CuI, doped with 10^18.5 cm⁻³ Na, grown at 200 °C with anion share 1 | VASP (PBEsol with hybrid band edges) | log₁₀(p/cm⁻³): 19.03 | acceptor binding energy: 0.150 eV | log₁₀(solubility/cm⁻³): 15.68 | chemical-potential supersaturation: 0.264 eV
WS2 (dopant: Ta, doping density: 10^20/cm³, growth: 900 °C at anion share 0.8) | Our DFT code (r2SCAN) | log₁₀(p/cm⁻³): 20.00 | acceptor binding energy: 0.110 eV | chemical-potential supersaturation: -0.404 eV
GaSb, doped with 10^18.5 cm⁻³ Zn, grown at 600 °C with anion share 0.5 | Our DFT code (r2SCAN) | log₁₀(p/cm⁻³): 18.68 | log₁₀(solubility/cm⁻³): 20.66 | chemical-potential supersaturation: -0.878 eV
WSe2 grown in a hydrogen ambient (10^−4 bar, 1100 °C, anion share 0.5) with Nb at a doping level of 10^20.7 cm⁻³ and given a post-growth anneal at 675 °C | Our DFT code (r2SCAN) | log₁₀(p/cm⁻³): 20.70 | acceptor binding energy: 0.0823 eV | log₁₀(solubility/cm⁻³): 21.08 | chemical-potential supersaturation: -0.265 eV
CuGaO2, doped with 10^20.7 cm⁻³ Zn, grown at 1100 °C with anion share 0.65 and copper share 1 | Our DFT code (r2SCAN) | log₁₀(p/cm⁻³): 20.28 | log₁₀(solubility/cm⁻³): 21.20 | chemical-potential supersaturation: -0.211 eV
aluminum-doped 4H-SiC with a doping concentration of 10^20.7 cm⁻³, grown at 2200 °C and anion share 1 | HSE06 defect energies in mass action | log₁₀(p/cm⁻³): 20.36 | log₁₀ of the charge carried by compensating defects in e per cm³: 19.27 | chemical-potential supersaturation: 0.460 eV
Ge:Ga ([Ga] = 10^19.75 cm⁻³) grown at 800 °C | Our DFT code (r2SCAN) | log₁₀(p/cm⁻³): 19.75 | acceptor binding energy: 0.00847 eV | chemical-potential supersaturation: -0.740 eV
MoS2 (dopant: Nb, doping density: 10^20.67/cm³, growth: 1100 °C at anion share 0.85) | VASP (PBEsol) | log₁₀(p/cm⁻³): 20.67 | chemical-potential supersaturation: -0.248 eV
4H polytype of SiC containing 10^20.5 Al atoms/cm³ and 10^17.2 Sn atoms/cm³ as dopants after growth at 1950 °C in a 10^−1 bar hydrogen ambient with anion share 0.4 | VASP (PBEsol with hybrid band edges) (remark: hydrogen from H2 or its compound with the anion, whichever gives it the lower chemical potential) | log₁₀(p/cm⁻³): 17.44 | chemical-potential supersaturation: 0.427 eV
gallium-doped Ge–40% Si alloy grown at 900 °C with a dopant concentration of 10^19.33 cm⁻³ | HSE (25% exact exchange in Si, 33% in Ge) defect energies in mass action | log₁₀(p/cm⁻³): 19.33 | log₁₀(solubility/cm⁻³): 20.40 | chemical-potential supersaturation: -0.544 eV
4H-SiC, doped with 10^20.5 cm⁻³ Al and 10^19.8 cm⁻³ Ge, grown at 2200 °C with anion share 1 | VASP (PBEsol with hybrid band edges) | log₁₀(p/cm⁻³): 18.25 | acceptor binding energy: 0.354 eV | chemical-potential supersaturation: 0.116 eV
MoS2 with 10% WS2, doped with 10^20.2 cm⁻³ Ta, grown at 1100 °C with anion share 0.75 and 10^−2 bar of hydrogen, annealed at 500 °C | Our DFT code (r2SCAN) (remark: hydrogen from H2 or its compound with the anion, whichever gives it the lower chemical potential) | log₁₀(p/cm⁻³): 20.20 | acceptor binding energy: 0.0992 eV | log₁₀(solubility/cm⁻³): 20.86 | chemical-potential supersaturation: -0.462 eV
ZnSe (dopant: N, doping density: 10^15.87/cm³, growth: 1000 °C at anion share 1) | VASP (PBEsol) | log₁₀(p/cm⁻³): 18.28 | acceptor binding energy: 0.0820 eV | log₁₀ of the charge carried by compensating defects in e per cm³: 15.9 | chemical-potential supersaturation: 0.389 eV
SnSe grown in a hydrogen ambient (10^−2.5 bar, 400 °C, anion share 1) with K at a doping level of 10^20.1 cm⁻³ and given a post-growth anneal at 275 °C | VASP (PBEsol with hybrid band edges) | log₁₀(p/cm⁻³): 20.10 | log₁₀ of the charge carried by compensating defects in e per cm³: 17.02 | log₁₀(solubility/cm⁻³): 18.94 | chemical-potential supersaturation: 0.346 eV
230 °C-grown CuBr + 50% CuI alloy (anion share 1, Li dopant at 10^17.9 atoms/cm³) | VASP (PBEsol with hybrid band edges) | log₁₀(p/cm⁻³): 18.27 | acceptor binding energy: 0.194 eV | log₁₀ of the charge carried by compensating defects in e per cm³: 17.74
ZnTe doped with phosphorus (10^17.5 cm⁻³) and sulfur (10^17.5 cm⁻³) at a growth temperature of 500 °C and an anion share of 0.5 | Our DFT code (r2SCAN) | log₁₀(p/cm⁻³): 17.43 | acceptor binding energy: 0.0447 eV | chemical-potential supersaturation: -0.447 eV